Simulation summary

## nickel silicide (NiSi) in Pnma, structure type MnP, lattice parameters b < a < c, [010] tensile test under uniaxial stress conditions
r2SCAN results
lateral strain normal to both the tensile axis and [100] at 12.5% elongation: -7.6 %
lateral strain normal to both the tensile axis and [100] at 15% elongation: -10.3 %
lateral strain normal to both the tensile axis and [100] at 15.8% elongation: -10.9 %
lateral strain normal to both the tensile axis and [100] at 16.6% elongation: -11.7 %
lateral strain normal to both the tensile axis and [100] at 17.5% elongation: -12.8 %
lateral strain normal to both the tensile axis and [100] at 18.1% elongation: -13.5 %